{"formula": "NiAs-type TiAs", "sg": "P63/mmc", "case": "at 2 GPa", "xc": "HSE06", "computed band gap [eV]": 0.00}
{"formula": "copper zinc hafnium sulfide (Cu2ZnHfS4)", "sg": "I-42m", "case": "+0.8% biaxial strain in the (001) plane", "xc": "mBJ", "computed band gap [eV]": 1.63}
{"formula": "Ga2B2P3Sb", "sg": "R3m", "xc": "r²SCAN0", "computed band gap [eV]": 2.11}
{"formula": "sodium calcium arsenide (NaCaAs)", "sg": "F-43m", "xc": "HSE06", "computed band gap [eV]": 2.32}
{"formula": "MgHgSeTe", "sg": "R3m", "xc": "DD-r²SCANH", "computed band gap [eV]": 1.28}
{"formula": "Al2PAs", "sg": "I-42d", "xc": "GW (G₀W₀@HSE06)", "computed band gap [eV]": 2.48}
{"formula": "intermetallic Y3Ni2Au", "sg": "P4/mmm", "case": "on the lattice of Y3Ni2Cu", "xc": "HSE06", "computed band gap [eV]": 0.00}
{"formula": "Be2Cd2ZnHgS6", "sg": "Cm", "xc": "LAK", "computed band gap [eV]": 2.14}